Simulation summary

| Formula | Symmetry | Functional | Result |
|---|---|---|---|
| Sr5Bi2 | #15 | r²SCAN+rVV10 | magnetisation μ0M 0.076 T; spin polarization at EF 82 % |
| K2Ca2NpO6 | C2/m | r²SCAN | magnetisation μ0M 0.062 T |
| Sc2CuAl | #38 | r²SCAN | magnetisation μ0M 0.083 T; spin polarization at EF 26 % |
| EuNiAmSbO6 | #216 | r²SCAN+U | magnetisation μ0M 1.04 T; spin polarization at EF 100 % |